Calculated properties

wurtzite magnesium sulphide (No. 186) / mTASK / hole mass (harmonic mean over directions) 0.892 m_e
tetragonal MgP2Pb (No. 122) / PBEsol / hole mass (harmonic mean over directions) 0.157 m_e
orthorhombic Ag2AlGaS4 (No. 17), superlattice, 2/2 stacking / PBEsol / hole mass (harmonic mean over directions) 0.513 m_e
tetragonal Ga2SSe2 (No. 109) / AM05 / hole mass (harmonic mean over directions) 0.416 m_e
orthorhombic F2SSc2Se (No. 25), superlattice, 3/3 stacking / HISS+SOC / hole mass (harmonic mean over directions) 0.489 m_e
trigonal Na2SSeSr (No. 156), superlattice, 3/3 stacking / PBEsol / hole mass (harmonic mean over directions) 0.746 m_e
orthorhombic AsBGeSi (No. 24), superlattice, 1/1 stacking / r2SCAN (remark: doubtful: the gap is so narrow that the bands may be inverted) / hole mass (harmonic mean over directions) 0.215 m_e
rhombohedral CdHgPb2S3Se (No. 160), superlattice, 1/1 stacking / r2SCAN / hole mass (harmonic mean over directions) 0.472 m_e
monoclinic GeMg2O6Sn (No. 12), superlattice, 1/1 stacking / PBEsol (remark: doubtful) / hole mass (harmonic mean over directions) 1.956 m_e
monoclinic MgMnO8W2 (No. 3), superlattice, 1/1 stacking / r2SCAN (remark: not the ground state; doubtful) / hole mass (harmonic mean over directions) 2.310 m_e
tetragonal TiS2 (titanium(IV) sulfide) (No. 122) / PBEsol (remark: doubtful) / hole mass (harmonic mean over directions) 3.391 m_e
monoclinic Al2AsPRb2 (No. 10), superlattice, 1/1 stacking / PBEsol / hole mass (harmonic mean over directions) 0.438 m_e
monoclinic AlPRb (No. 12) / MS1 / hole mass (harmonic mean over directions) 0.557 m_e
trigonal Ba2BrClH2O2 (No. 156), superlattice, 1/1 stacking / optPBE-vdW (remark: doubtful) / hole mass (harmonic mean over directions) 4.977 m_e
monoclinic C2Cu2N2SSe (No. 6), superlattice, 3/3 stacking / HSE06 / hole mass (harmonic mean over directions) 0.634 m_e
wurtzite GaN (P63mc) / r2SCAN (remark: doubtful: two programs disagree under PBEsol) / hole mass (harmonic mean over directions) 0.430 m_e [measured: hole mass = 0.8 m_e (wurtzite)]
triclinic P2Ru2SSe (No. 2), superlattice, 4/4 stacking / r2SCAN / hole mass (harmonic mean over directions) 0.619 m_e
trigonal Mg2PbSe2SnTe2 (No. 156), superlattice, 1/1 stacking / GLLB-SC / hole mass (harmonic mean over directions) 0.591 m_e
cubic GaNbO6Sr2 (No. 225) / N12 / hole mass (harmonic mean over directions) 1.265 m_e
rhombohedral AsCaH (No. 160) / GLLB-SC / hole mass (harmonic mean over directions) 0.317 m_e
YLuNb2O8 (P-1), 2 + 2 superlattice / MGGAC / hole mass (harmonic mean over directions) 1.799 m_e
orthorhombic ordered Zn0.5Cd0.5As2 (No. 17), superlattice, 2/2 stacking / OFR2 / hole mass (harmonic mean over directions) 0.216 m_e
delafossite AgScO2 (R-3m) / LDA / hole mass (harmonic mean over directions) 0.651 m_e
BaLiCuO2 (Imma), 1 + 1 superlattice / PBEsol+D3 / hole mass (harmonic mean over directions) 0.895 m_e